First-principles data

In<sub>2</sub>NiAgAu<sub>2</sub> (space group P-4m2, no. 115) by PET-OMat-S (machine-learned potential) → lowest q = 0 optical phonon frequency ν<sub>opt</sub> (minus sign if imaginary) 47.16 cm^-1
CrB-type vanadium monoboride, -1.6% strain applied along the [010] axis by r²SCAN → lowest q = 0 optical phonon frequency ν<sub>opt</sub> (minus sign if imaginary) 282.5 cm^-1